Calculated properties

- splitting of a free RhH₂F molecule into neutral RhH₂ and F fragments: B2GP-PLYP-D3(BJ)//ωB97X-D3(BJ) (remark: not checked against measurements; a species has a lower, rearranged form) dissociation energy at 0 K 3.61 eV
- Si(100)-(2×1):F with one F per dimer atom, etch step (*Si)2SiF2 + HCl(g) → (*Si)SiClF2 + *SiH (HCl breaking the Si-Si back bond; once the site has reacted with 1 F2), 1.18 nm² supercell: r2SCAN+rVV10 (remark: not checked against measurements) pre-reaction adsorption energy (negative = favorable) -0.22 eV, ΔE_rxn from isolated reactants to product -0.81 eV
- the reaction CF3C(O)CCO* → CC(CF3)O* + CO* on Ir(211): harmonic transition-state theory on RPBE//rev-vdW-DF2 log10 of the forward rate constant in s⁻¹ at 200 °C 7.1, log10 of the forward rate constant in s⁻¹ at 300 °C 8.3, log10 of the forward rate constant in s⁻¹ at 400 °C 9.2, log10 kb (s⁻¹ per site, unit coverages) at 300 °C -5.1
- gas-phase reaction AlH3(PH3) → AlH3 + PH3: ωB97M-V//PBE0-D3(BJ) (remark: this method missed its lab check) BDE_298 54.6 kJ mol⁻¹, reaction free energy at 298 K and 1 bar 18 kJ mol⁻¹, reaction free energy at 500 K and 1 bar -6 kJ mol⁻¹, reaction free energy at 700 K and 1 bar -30 kJ mol⁻¹
- an adlayer of NH on Rh(111), 1.01 nm² cell: r2SCAN+rVV10//rev-vdW-DF2 (remark: the slab's lower magnetic state isn't used) adsorbate formation energy averaged over the layer, 15.9 nm⁻², with chemical potentials set by NH₃(g) and H₂(g) 0.84 eV
- L11 PtCu [R3̄m]: DFT (r2SCAN) (remark: not checked against measurements) Fermi surface area (both spin channels included) 37.0 Å⁻², average carrier speed at the Fermi level 8.68 ×10⁵ m/s, DOS at EF 0.371 states/(eV atom)
- pristine Mo(110), reaction MoCl5 → MoCl4* + Cl* at a full inhibitor layer of 1-octanethiol (bound by OctSH → C8H17S* + ½ H2; 5.9 per nm²), less one molecule per cell,, 1.54 nm² periodic slab, gas held at 10 Pa: transition-state theory on rev-vdW-DF2//r2SCAN+rVV10 (remark: not checked against measurements; each molecule is taken to wait as the bound ion; from a constrained structure, not a true saddle; the adsorbed precursor is ionized, so this holds only at about one per cell; the inhibitors move aside, over an unknown barrier; the reference layer relaxed to a lower form; the top may be a constrained point on the way into the layer; with estimated vibrations) log10(k/s⁻¹) from the adsorbed state at 400 °C 3.6
- cyclo-[C(CH₂CH₃)CH₂CH₂CH₂CH] on Al-terminated RuAl(100): rev-vdW-DF2 minimum bond length from adsorbed-species carbon to surface aluminum 2.03 angstrom, longest C-C bond length in the adsorbate 1.59 angstrom